{"compound": "tetragonal PtIr2Cu", "space_group": "No. 123", "method": "HSEsol", "remark": "doubtful", "DOS near E_F (about ±0.2 eV) [states/eV per atom]": 0.660, "average v_F [10⁵ m/s]": 5.409}
{"compound": "orthorhombic TiMoGe2Si2", "space_group": "No. 38", "system": "under uniaxial strain of +2% in the [001] direction, other dimensions fixed", "method": "DFT (LDA)", "DOS near E_F (about ±0.2 eV) [states/eV per atom]": 0.442, "E_strained − E_unstrained [meV per atom]": 6.040, "applied uniaxial stress (σ > 0 for tension) [GPa]": 6.696}
{"compound": "cubic Li3Ga", "space_group": "No. 225", "system": "ε_biax = -1.2% in the (110) plane", "method": "MS2", "DOS near E_F (about ±0.2 eV) [states/eV per atom]": 0.385, "average v_F [10⁵ m/s]": 8.267, "E_strained − E_unstrained [meV per atom]": 1.282, "mean in-plane normal stress in the tension-positive convention [GPa]": -1.063}
{"compound": "B2 RuAl", "space_group": "No. 221", "system": "ε_biax = +1% in the (110) plane", "method": "DFT-PBEsol", "DOS near E_F (about ±0.2 eV) [states/eV per atom]": 0.794, "average v_F [10⁵ m/s]": 5.577, "directionally averaged bare plasma frequency [eV]": 7.774, "direction-averaged resistivity scaling figure of merit (ρ_0λ) [10⁻¹⁶ Ω m²]": 5.596, "E_strained − E_unstrained [meV per atom]": 3.442, "mean in-plane normal stress in the tension-positive convention [GPa]": 4.073}
{"compound": "monoclinic SiSn", "space_group": "No. 8", "system": "pressure: 6 GPa", "method": "BEEF-vdW", "DOS near E_F (about ±0.2 eV) [states/eV per atom]": 0.074}
{"compound": "tetragonal Ca2RuZnO6", "space_group": "No. 87", "method": "DFT-PBEsol", "DOS near E_F (about ±0.2 eV) [states/eV per atom]": 0.380, "spin polarization near the Fermi level [%]": 93.98, "largest atomic spin magnetic moment [μB]": 1.079}
{"compound": "Hf2CN", "space_group": "Pnnm", "method": "DFT-r2SCAN", "DOS near E_F (about ±0.2 eV) [states/eV per atom]": 0.273}
{"compound": "cubic Nb3Sn", "system": "uniaxial strain ∥ [111]: -2%", "method": "DFT-PBEsol", "DOS near E_F (about ±0.2 eV) [states/eV per atom]": 1.349, "applied uniaxial stress (σ > 0 for tension) [GPa]": -1.245}
{"compound": "Y2Ir2In", "space_group": "Immm", "method": "DFT-PBEsol", "DOS near E_F (about ±0.2 eV) [states/eV per atom]": 0.665, "G_Hill [GPa]": 40.81, "Hill-averaged Young's modulus [GPa]": 110.4, "directionally averaged bare plasma frequency [eV]": 3.711, "direction-averaged resistivity scaling figure of merit (ρ_0λ) [10⁻¹⁶ Ω m²]": 15.51, "polycrystalline Poisson's ratio ν (Hill average)": 0.353}
{"compound": "SrAg5", "space_group": "P6/mmm", "system": "+1.5% biaxial strain in the (11-20) plane", "method": "SCAN+rVV10", "DOS near E_F (about ±0.2 eV) [states/eV per atom]": 0.377, "E_strained − E_unstrained [meV per atom]": 2.430, "mean in-plane normal stress in the tension-positive convention [GPa]": 1.548}
{"compound": "Si2Te", "space_group": "Cmcm", "system": "at 8 GPa", "method": "rVV10", "DOS near E_F (about ±0.2 eV) [states/eV per atom]": 0.269}
{"compound": "3R-TaSe2", "system": "pressure: 2 GPa", "method": "r2SCAN+rVV10", "DOS near E_F (about ±0.2 eV) [states/eV per atom]": 0.754, "average v_F [10⁵ m/s]": 2.818}
{"compound": "PtPd2In", "space_group": "P4/mmm", "method": "DFT-PBEsol", "DOS near E_F (about ±0.2 eV) [states/eV per atom]": 0.816, "average v_F [10⁵ m/s]": 3.626, "G_Hill [GPa]": 58.11, "Hill-averaged Young's modulus [GPa]": 158.3, "single-crystal elastic constant C11 [GPa]": 237.9, "single-crystal elastic constant C12 [GPa]": 164.0}
{"compound": "tetragonal Sc3RhIn2", "space_group": "No. 123", "method": "PBEsol+SOC", "DOS near E_F (about ±0.2 eV) [states/eV per atom]": 0.648}
{"compound": "Zr2Ir3Al2", "space_group": "R-3m", "system": "on the lattice of Zr2Ir3In2", "method": "r2SCAN+rVV10+SOC", "DOS near E_F (about ±0.2 eV) [states/eV per atom]": 0.322}
{"compound": "L12 CrNi3", "method": "DFT-PBEsol", "DOS near E_F (about ±0.2 eV) [states/eV per atom]": 1.135, "average v_F [10⁵ m/s]": 1.935, "spin polarization near the Fermi level [%]": 77.69, "largest atomic spin magnetic moment [μB]": 2.051}
{"compound": "cubic LuAl", "space_group": "No. 221", "system": "uniaxial strain ∥ [001]: -0.8%", "method": "DFT-r2SCAN", "DOS near E_F (about ±0.2 eV) [states/eV per atom]": 0.367, "average v_F [10⁵ m/s]": 6.915, "E_strained − E_unstrained [meV per atom]": 0.209, "applied uniaxial stress (σ > 0 for tension) [GPa]": -0.341}
{"compound": "orthorhombic Sc2HfO2", "space_group": "No. 71", "method": "OFR2", "DOS near E_F (about ±0.2 eV) [states/eV per atom]": 0.682}
{"compound": "cubic Nb3Ge", "space_group": "No. 221", "method": "mBEEF", "DOS near E_F (about ±0.2 eV) [states/eV per atom]": 1.008, "average v_F [10⁵ m/s]": 3.609}
{"compound": "trigonal Ti2S2SeTe", "space_group": "No. 156", "method": "rVV10", "DOS near E_F (about ±0.2 eV) [states/eV per atom]": 0.445, "G_Hill [GPa]": 22.76, "Hill-averaged Young's modulus [GPa]": 57.13, "single-crystal elastic constant C11 [GPa]": 107.3, "single-crystal elastic constant C12 [GPa]": 29.22, "single-crystal elastic constant C13 [GPa]": 14.80}
{"compound": "A15 Cr3Pt", "space_group": "Pm-3n", "system": "at 3 GPa", "method": "DFT-HSE06", "DOS near E_F (about ±0.2 eV) [states/eV per atom]": 0.983}
{"compound": "trigonal NiCu2", "space_group": "No. 164", "system": "under uniaxial strain of +2.25% in the [11-20] direction, other dimensions fixed", "method": "DFT-r2SCAN", "DOS near E_F (about ±0.2 eV) [states/eV per atom]": 0.583, "average v_F [10⁵ m/s]": 4.886, "E_strained − E_unstrained [meV per atom]": 5.277, "applied uniaxial stress (σ > 0 for tension) [GPa]": 6.395}
{"compound": "orthorhombic TiAg2", "space_group": "No. 63", "system": "using the TiCu2 cell parameters", "method": "AM05", "DOS near E_F (about ±0.2 eV) [states/eV per atom]": 0.489}
{"compound": "tetragonal SbSeO", "space_group": "No. 139", "system": "using the SbSO cell parameters", "method": "r2SCAN+D3(BJ)-ATM", "DOS near E_F (about ±0.2 eV) [states/eV per atom]": 0.100}